LaYAg2Te4 in P-3m1 was studied in DFT-HSE06, where its theoretical E$_{gap}$ equals 1.07 eV.
defect chalcopyrite ZnGa2S4 in I-4 was studied in HSEsol, where its theoretical E$_{gap}$ equals 3.53 eV.
Fe$_4$H$_3$O$_8$ in Pm was studied in r2SCAN+U, where its theoretical E$_{gap}$ equals 0.17 eV.
Within DFT-r2SCAN, V2H2O in P-3m1 (no spin) is found to have a theoretical E$_{gap}$ of 0.00 eV.
Within DFT-r2SCAN, Cr$_5$CsSe$_8$ in C2/m is found to have a theoretical E$_{gap}$ of 0.10 eV.
Cs$_3$N$_5$O$_4$ in Imm2 was studied in DFT-HSE06, where its theoretical E$_{gap}$ equals 4.43 eV.
Within DFT-HSE06, chromium trioxide in Ama2 is found to have a theoretical E$_{gap}$ of 3.97 eV. When CrO3 (phase not stated) is measured, the optical gap is 2.0 eV (crystalline phase).
Within DD-r2SCANH with spin-orbit coupling, HfO$_5$SiSr in C2/c is found to have a theoretical E$_{gap}$ of 8.07 eV.
Within DFT-HSE06, K$_2$S$_4$SiZn in I-4 is found to have a theoretical E$_{gap}$ of 4.42 eV.
Within GW (G₀W₀@r2SCAN), rock-salt CaO in Fm-3m (start: r²SCAN) is found to have a theoretical E$_{gap}$ of 6.45 eV. Experimentally, it has a band gap of 7.0 eV (NaCl type, approximate value).
AcTh2O4N in R3m was studied in DFT-HSE06, where its theoretical E$_{gap}$ equals 4.03 eV.
CrF$_3$Na in Cc was studied in DFT-HSE06, where its theoretical E$_{gap}$ equals 3.31 eV.
tetragonal tungsten trioxide in P4/ncc was studied in DFT-HSE06, where its theoretical E$_{gap}$ equals 2.38 eV. As measured, WO3 (P21/c) has a band gap of 2.8 eV (approximate).
Ag$_4$Cr$_5$S$_{10}$ in C2/m was studied in r2SCAN+rVV10, where its theoretical E$_{gap}$ equals 0.65 eV.
Within r2SCANh, Ca$_3$MoO$_6$ in R-3 is found to have a theoretical E$_{gap}$ of 3.84 eV.
AgIn$_3$P$_4$Sn in R3m was studied in DFT-HSE06, where its theoretical E$_{gap}$ equals 0.86 eV.
ilmenite-type Cl$_3$MgNa was studied in DFT-HSE06, where its theoretical E$_{gap}$ equals 6.77 eV.
O$_6$PaTh$_2$ in I4/mmm was studied in DFT-r2SCAN, where its theoretical E$_{gap}$ equals 0.00 eV.
Lu2Ti2O5Se2 in I4/mmm was studied in DFT-HSE06, where its theoretical E$_{gap}$ equals 1.25 eV.
ordered Cs$_{0.5}$Rb$_{1.5}$S in Pmc2$_1$ was studied in DFT-HSE06, where its theoretical E$_{gap}$ equals 3.19 eV.
Within DFT-HSE06, N$_7$Na$_7$Re$_2$ in P1 is found to have a theoretical E$_{gap}$ of 2.89 eV.
Within HSEsol, potassium tin tribromide in Pnma is found to have a theoretical E$_{gap}$ of 3.34 eV.
Within DFT-r2SCAN, Co$_2$Sn$_2$Ti in P-3m1 is found to have a theoretical E$_{gap}$ of 0.00 eV.
Within DFT-HSE06, cadmium metagermanate in C2/c is found to have a theoretical E$_{gap}$ of 3.32 eV.